{"compound": "Ni2TlAl", "space_group": "P4/mmm", "method": "r2SCAN", "density of states within about 0.2 eV of the Fermi level [states/eV per atom]": 0.457, "mean Fermi velocity [10⁵ m/s]": 6.762}
{"compound": "CaAl₂C₂ (calcium aluminum carbide)", "space_group": "P2/m", "method": "MACE-MPA-0 (machine-learned potential)", "volume [Å³/atom]": 14.7}
{"compound": "Ge3Si", "space_group": "P-4m2", "method": "PBE", "energy of formation [eV/atom]": 0.02}
{"compound": "tetragonal PTO", "space_group": "P4mm", "system": "pressure: 16 GPa", "method": "r2SCAN", "hole mass (harmonic mean over directions) [m_e]": 0.427}